crystal & space group & system & functional & result \\
\hline
La3In2Ga & P-3m1 & - & MACE-MPA-0 (machine-learned potential) & polycrystalline shear modulus in the Voigt-Reuss-Hill approximation 16.43 GPa; Hill-averaged Young's modulus 44.25 GPa; C11 77.89 GPa; C12 37.32 GPa; C13 27.67 GPa; C33 91.96 GPa \\
InGa2AsSb2 & P3m1 & -1.5% biaxial strain in the (10-10) plane & PBEsol & density of states N(E) averaged over approximately E_F ± 0.2 eV 0.073 states/eV per atom; strain energy E_s 3.927 meV/atom; average in-plane stress (tensile positive) -1.503 GPa \\